DFT results

O on N's site in a stack of amorphous HfO2 between TiN(001) electrodes, 4.2 Å inside the electrode from interface 1, at a site bonded to 6 Ti, 8.6×10¹³ per cm² by hybrid DFT (HSE06) (remark: one site in one model; not checked against measurements) -> E_form (E_F = electrode Fermi level, μ referenced to molecular O₂ and N₂) -1.55 eV
Ti vacancy in a stack of orthorhombic Hf0.5Zr0.5O2 between TiN(111) electrodes with 5.6 more O per nm², in the electrode's outer plane at interface 1, at a site bonded to 3 N + 3 O, 6.3×10¹³ per cm² by hybrid DFT (HSE06) (remark: one site in one model; run without spin; a hybrid's energy for a metal is a doubtful reference; not checked against measurements) -> formation energy at the electrode's Fermi level (against hcp Ti) 1.04 eV
Al_Hf in a-HfO₂ between ruthenium electrodes with (0001) surfaces, 8.5 Å from the electrode's outer plane at interface 1, in the amorphous HfO2, at a site bonded to 7 O, 10.5×10¹³ per cm² by DFT (r2SCAN) (remark: one site in one model; the defect moves or rebonds away from this site; includes a wider rearrangement of the stack; not checked against measurements) -> E_f at the electrode Fermi level, relative to fcc Al and hcp Hf 1.75 eV
interstitial F in a TiN(001)/a-SiO₂/TiN(001) stack with an excess of 1.7 O per nm², 2.0 Å from the electrode's outer plane at interface 1, 8.6×10¹³ per cm² by DFT (PBEsol) (remark: one site in one model; not checked against measurements) -> E_f(E_F,electrode) relative to molecular F₂ -4.58 eV
V_O in a TiN(001)/a-ZrO₂/TiN(001) stack, 6.0 Å from the electrode's outer plane at interface 1, in the amorphous ZrO2, at a site bonded to 3 Zr, 8.6×10¹³ per cm² by DFT (r2SCAN) (remark: one site in one model; only metastable here; includes a wider rearrangement of the stack; a lone defect's would differ; not checked against measurements) -> E_f(E_F,electrode) relative to molecular O₂ 4.99 eV, energy to transfer this site's O into an inner interstitial site of the electrode (negative if energetically favourable) 6.61 eV, ΔE(O at this site + existing V_N in electrode → O on the N site), negative if downhill 0.37 eV
H replacing O in the TaC(001)/m-HfO₂(001)/TaC(001) MIM stack, 1.9 Å from the electrode's outer plane at interface 1, at a site bonded to 2 Hf + 1 Ta, 7.5×10¹³ per cm² by DFT (r2SCAN) (remark: one site in one model; includes another atom's leaving its site; includes a wider rearrangement of the stack; not checked against measurements) -> E_form (E_F = electrode Fermi level, μ referenced to molecular H₂ and O₂) 4.28 eV
O vacancy in an O-enriched stack of monoclinic HfO₂(010) between W(110) electrodes, 5.6 extra O per nm², 7.3 Å from the electrode's outer plane at interface 2, in the monoclinic HfO2, at a site bonded to 3 Hf, 9.4×10¹³ per cm² by DFT (r2SCAN) (remark: one site in one model; not checked against measurements) -> E_f(E_F,electrode) relative to molecular O₂ 6.71 eV, energy to transfer this site's O into an inner interstitial site of the electrode (negative if energetically favourable) 6.88 eV, interface segregation energy of O from this site, nearer interface (negative if favourable) 2.84 eV
Ta vacancy in a stack of amorphous HfO2 between TaN(001) electrodes with 4.8 more O per nm², in the electrode's outer plane at interface 1, at a site bonded to 5 N + 1 O, 8.0×10¹³ per cm² by hybrid DFT (HSE06) (remark: one site in one model; includes a wider rearrangement of the stack; a hybrid's energy for a metal is a doubtful reference; not checked against measurements) -> formation energy at the electrode's Fermi level (against bcc Ta) -0.38 eV
N on O's site in a stack of amorphous Al₂O₃ between W(110) electrodes with 6.2 more O per nm², 1.2 Å from the electrode's outer plane at interface 1, at a site bonded to 1 Al + 3 W, 8.8×10¹³ per cm² by DFT (PBEsol) (remark: one site in one model; not checked against measurements) -> E_form (E_F = electrode Fermi level, μ referenced to molecular N₂ and O₂) 1.86 eV
O_i in an m-HfO₂(001) stack with Ti₃AlC(001) electrodes on both sides, 1.9 Å from the electrode's outer plane at interface 1, 7.5×10¹³ per cm² by DFT (r2SCAN) (remark: one site in one model; not checked against measurements) -> E_f(E_F,electrode) relative to molecular O₂ -5.59 eV
N vacancy in a stack of amorphous SiO₂ sandwiched between TaN(001) electrodes, with an excess of 4.0 O per nm², 4.4 Å inside the electrode from interface 1, at a site bonded to 6 Ta, 8.0×10¹³ per cm² by LAK (remark: one site in one model; not checked against measurements) -> E_f(E_F,electrode) relative to molecular N₂ -0.28 eV
O_i in an Mo(110)/a-Al₂O₃/Mo(110) stack, 2.1 Å from the electrode's outer plane at interface 1, 8.9×10¹³ per cm² by LAK (remark: one site in one model; not checked against measurements) -> E_f(E_F,electrode) relative to molecular O₂ -4.39 eV
interstitial H in a stack of monoclinic HfO2(010) between Pt(111) electrodes, 1.7 Å from the electrode's outer plane at interface 1, 9.4×10¹³ per cm² by hybrid DFT (HSE06) (remark: one site in one model; run without spin; not checked against measurements) -> E_f(E_F,electrode) relative to molecular H₂ -0.36 eV
Al on Ru's site in a stack of amorphous Al2O3 between Ru(0001) electrodes, in the electrode's outer plane at interface 1, at a site bonded to 1 O + 9 Ru, 10.5×10¹³ per cm² by hybrid DFT (HSE06) (remark: one site in one model; run without spin; a hybrid's energy for a metal is a doubtful reference; not checked against measurements) -> E_f at the electrode Fermi level, relative to fcc Al and hcp Ru -2.25 eV
an O vacancy in a stack of amorphous Ta2O5 between TiN(001) electrodes, 2.1 Å from the electrode's outer plane at interface 1, at a site bonded to 2 Ta + 1 Ti, 8.6×10¹³ per cm² by LAK (remark: one site in one model; not checked against measurements) -> E_f(E_F,electrode) relative to molecular O₂ 6.10 eV, gettering energy of this site's O into the electrode on an inner N site, the N moving towards the interface or into it (negative if exothermic) 6.65 eV, ΔE(O at this site + existing V_N in electrode → O on the N site), negative if downhill 1.48 eV, interface segregation energy of O from this site, nearer interface (negative if favourable) 2.67 eV
interstitial N in a stack of amorphous Al2O3 between TiN(001) electrodes with 5.2 more O per nm², 1.0 Å from the electrode's outer plane at interface 1, 8.6×10¹³ per cm² by DFT (r2SCAN) (remark: one site in one model; includes another atom's leaving its site; not checked against measurements) -> E_f(E_F,electrode) relative to molecular N₂ 1.45 eV